Computed values

| formula | space group | functional | ρ_ph(300 K) along the best-conducting direction (r2SCAN) [μΩ cm] | r2SCAN electrical resistivity anisotropy ratio (max/min) | electrical resistivity due to phonon scattering at 77 K, calculated with Ziman's formula and the r2SCAN functional [μΩ cm] | phonon-limited temperature coefficient of resistivity α (r2SCAN, 300 K) [% per K] | Drude momentum relaxation time at T = 300 K calculated with r²SCAN [fs] | intraband plasma energy at the r2SCAN level [eV] |
|---|---|---|---|---|---|---|---|---|
| monoclinic Ca₂CuGe₂ | C2/m, #12 | r2SCAN | 20.18 | 2.70 | 4.95 | 0.359 | 14.6 | 3.31 |